DFT results

Task: estimate the MACE-MPA-0 (machine-learned potential) result for substitutional cobalt on the manganese site in VCr₂Mn (I4/mmm) (substitution level 1/8).
Answer: substitutional energy 0.51 eV

Task: estimate the GGA-PBEsol result for substitutional antimony on the lead site (site 2 of 4) in Pb₄SnSe₄Te (Cm) (substitution level 1/12).
Answer: substitutional energy 1.21 eV

Task: estimate the r²SCAN result for substitutional arsenic on the selenium site (site 2 of 3) in Pb₇S₄Se₃ (P1) (substitution level 1/6) (remark: doubtful: it includes the strain energy of another functional's geometry).
Answer: substitutional energy 1.47 eV

Task: estimate the mBEEF result for O substituting for N (next to 3 Mo and 3 Ru) in Mo2CrRuN4 (P-3m1) (1 in 16) (remark: doubtful: it includes the strain energy of another functional's geometry).
Answer: substitutional energy -3.51 eV

Q: What does r²SCAN give for substitutional lanthanum on the strontium site in Ba₂SrCa (P4/mmm) (substitution level 1/8)?
A: The substitutional energy is 0.47 eV.

Task: estimate the BEEF-vdW result for substitutional sulfur on the tellurium site in FrKAg₂Te₂ (P-3m1) (substitution level 1/8) (remark: doubtful: it includes the strain energy of another functional's geometry).
Answer: substitutional energy 0.09 eV

Q: What does PET-OMat-S+D3(BJ) (machine-learned potential) give for Sb substituting for Si in InSiS3 (P-31m) (1 in 6)?
A: The substitutional energy is 2.05 eV.

Q: What does GGA-PBEsol give for Hf substituting for La in LaCuO3 (R-3c) (1 in 8)?
A: The substitutional energy is 0.12 eV.

Q: What does HSE give for substitutional aluminum on the silicon site (site 5 of 5) in Ti₃Si₅C₈ (Cm) (substitution level 1/10) (remark: doubtful: it includes the strain energy of another functional's geometry)?
A: The substitutional energy is 1.92 eV.

Q: What does r²SCAN give for substitutional zirconium on the calcium site in SrCa₃Rh (R-3m) (substitution level 1/21)?
A: The substitutional energy is 0.41 eV.

Q: What does GGA-PBEsol give for substitutional antimony on the selenium site (next to 1 Cd and 3 Hg) in Cd₂Hg₂Se₃Te (P3m1) (substitution level 1/12)?
A: The substitutional energy is 1.37 eV.

Q: What does r²SCAN give for Pb substituting for Y (8-fold site) in Y5Si3 (P63/mcm) (1 in 30)?
A: The substitutional energy is 1.80 eV.